* RbTl2Zn2F7 (I4/mmm): HSE06 theoretical band gap 5.17 eV
* ordered K1.5Li0.5UTe3 (C2/m, no. 12): HSE06 theoretical band gap 1.91 eV
* Ac2NBr3 (Ibam, no. 72): r2SCAN+rVV10 theoretical band gap 3.57 eV
* Rb2Zn(N3)4 (Pca21): r2SCAN theoretical band gap 4.30 eV